Simulation summary

NaCrO2 (space group C2/m) by DFT-HSE06 => calculated energy gap 4.65 eV
Hf2N2O (space group #9) by DFT-r2SCAN => calculated energy gap 2.81 eV